First-principles data

Calculations on the reaction Ca-O + HF → Ca-F + H-O of one molecule with one Ca-O bond in amorphous CaMgSi2O6 (at one 2.43 Å bond picked as typical, with the attacked Ca bonded to 7 O, and the leaving O to 1 Si and 3 Ca at angles of 105°, 110° and 117° to the bond, before the molecule comes) with r2SCAN+rVV10 (remark: a learned potential made the glass) yield a Bader atomic charge Q of the attacked calcium centre of 1.64 e and a QTAIM charge of the leaving O atom of -1.60 e.